Simulation summary

Within r²SCAN+U+rVV10, CuZn3O4 in Pc is found to have a bulk modulus B of 148 GPa.

In3C in P-3m1 was studied in r2SCAN, where its mean atomic volume equals 20 Å³/atom.

Au5SbS4 in P2_1/c was studied in r²SCAN+rVV10, where its calculated bandgap equals 1.1 eV.

Ba2La2NbAs5 in P-1 was studied in r2SCAN, where its total magnetic moment per atom equals 0.0 μ_B/atom.

WSe2 in C2/m (no spin) was studied in r2SCAN, where its mass density equals 8.35 g/cm^3, its cohesion energy equals 4.86 eV atom⁻¹ and its Fermi-level density of states equals 0.113 per eV per atom. When WSe2 (P63/mmc) is measured, the density is 9.32 g/cm³ and the cohesive energy is 5.13 eV per atom (heats of formation).

Within r2SCAN, IrYLaO5 in Pnma is found to have an enthalpy of formation of -2.6 eV atom⁻¹.

The (10-10) surface plane of VAcGe3 in P6_3/mmc was studied in PBEsol, where its E_vac − E_F equals 3.7 eV.

Within derived from the RPA on the spins' coupling (on r²SCAN+U's orbitals), AlMn2AgTe4 in C2 is found to have a RPA stabilisation of the most favourable antiparallel state with respect to the ferromagnet of 267 meV per magnetic atom.

Mn4ZnO5 in P6_3mc was studied in r²SCAN+U, where its bulk modulus B equals 123 GPa.

Within r²SCAN+rVV10, ZrInAgTe4 in Pm (NM calculation) is found to have a mean atomic volume of 32 Å³/atom.

Rh2Si3S3 in R-3 was studied in r2SCAN, where its enthalpy of formation equals -0.7 eV atom⁻¹.

Within r2SCAN, the (11-22) surface plane of Zr3O in P6_322 is found to have a surface energy per unit area of 2.0 J/m².

Ta3SrO4 in Pbcm was studied in r2SCAN, where its enthalpy of formation equals -2.5 eV atom⁻¹.

Within r2SCAN, NbCu3O4 in I-42m is found to have a mass density of 5.83 g/cm^3, an E_hull (compound itself excluded from the hull) of 209 meV/atom and a Fermi-level density of states of 0.04 per eV per atom.

Fe6Ba4O13 in I-43m was studied in r²SCAN+U, where its mass density equals 4.07 g/cm^3 and its E_hull (compound itself excluded from the hull) equals 69 meV/atom.

Within r2SCAN, the (010) surface of Na2LiMnAs2 in Ibam is found to have an E_vac − E_F of 2.7 eV.

Within r2SCAN, InTiSrSi2 in Cmc2_1 is found to have a mass density of 4.37 g/cm^3, an E_hull (compound itself excluded from the hull) of 254 meV/atom, a cohesion energy of 4.02 eV atom⁻¹ and a Fermi-level density of states of 0.48 per eV per atom.

WS4 in P1 was studied in r²SCAN+rVV10, where its mean atomic volume equals 23 Å³/atom.

Within r2SCAN, Be4SiN4 in P-43m is found to have a bulk modulus B of 250 GPa.

Within the RPA on formation and cohesion (on r²SCAN's orbitals), ReV in Pm-3m is found to have an E_f (RPA) of -0.40 eV atom⁻¹.

Within r2SCAN, Co2NbSi in Fm-3m is found to have a mean atomic volume of 13 Å³/atom.

PbCsBSe3 in P2_13 was studied in an optimally tuned hybrid (PBE-based), where its tuned short-range exact-exchange mixing parameter equals 30.0 % and its quadratic spread of the Wannier function used to tune the functional equals 2.78 Å².

Within r²SCAN+rVV10, La2RbC6O6N6Cl in P6_3/m is found to have an enthalpy of formation of -1.5 eV atom⁻¹.

Zn4CdO5 in P2_1 was studied in r2SCAN, where its calculated minimum direct band gap equals 0.88 eV.